Calculations on Cu2O in Pn-3m (+3% uniaxial strain along [110]) with PBEsol+D3(BJ) yield a theoretical band gap of 0.50 eV. Experiment gives unstrained Cu2O (cuprite, Pn-3m) a band gap of 2.0 eV.
Calculations on Sc₅Y₃N₈ in No. 166 with BEEF-vdW (remark: doubtful: the gap is so narrow that the bands may be crossed or inverted) yield a theoretical band gap of 0.09 eV.
With r2SCAN+SOC, we obtain for ordered In₀.₅Ga₂.₅BP₄ in No. 160 a volume of 18.7 Å³/atom.
With HSE06 hybrid DFT, we obtain for Al₂SiSe in No. 122 a theoretical smallest direct gap of 1.990 eV.
With DFT-LDA, we obtain for MoAl in Cmmm a theoretical band gap of 0.00 eV.
Calculations on Hf₄NbWAl₆ in No. 12 with HSE06 hybrid DFT yield a theoretical band gap of 0.00 eV.
With PBEsol+SOC, we obtain for SrVNiAs₂ in No. 119 a net magnetic moment of 0.20 μB/atom.
Calculations on BaMg2O3 in Immm (at 4 GPa) with r2SCAN+D3(BJ) yield a static dielectric constant of 13.3.
With r2SCAN meta-GGA, we obtain for CuHfN₂ in No. 141 a density of 9.816 g/cm³, a mean distance to the nearest neighbour of 2.128 Å, a lattice constant a of 4.211 Å, a lattice constant c of 10.30 Å and a mean distance from the Cu site to its 6 nearest neighbours of 2.379 Å.
Calculations on LuNbAl4 in F-43m with MACE-MPA-0 (machine-learned potential) yield a lowest optical phonon at the zone centre (negative if imaginary) of 101.4 cm⁻¹.
Calculations on ordered Cs₂PtSTe₀.₅Se₀.₅ in No. 8 with r2SCAN+D3(BJ)-ATM yield a mean electronic relative permittivity of 5.545 and a long-wavelength refractive index (mean over directions) of 2.355.
Calculations on TiSi2C3 in P3m1 (+1% biaxial strain in the (10-10) plane, other dimensions held) with rSCAN yield a theoretical smallest direct gap of 1.474 eV.
Calculations on CdHgSTe in Cm with r2SCAN meta-GGA (remark: without LO-TO splitting) yield a highest zone-center phonon frequency of 272 cm-1.
With r2SCAN meta-GGA, we obtain for TaAu5 in P2/m a volume of 17.6 Å³/atom.
Calculations on Pb₂Ge₃ in No. 166 with r2SCAN meta-GGA yield a density of 7.233 g/cm³, a mean distance to the nearest neighbour of 2.652 Å, a lattice constant a of 3.998 Å, a lattice constant c of 62.91 Å and a mean distance from the Pb site to its 4 nearest neighbours of 3.136 Å.
With r2SCAN meta-GGA, we obtain for Ir₂CuZn in No. 99 (-1.5% uniaxial strain along [100]) (remark: without LO-TO splitting) a highest zone-center phonon frequency of 224 cm-1.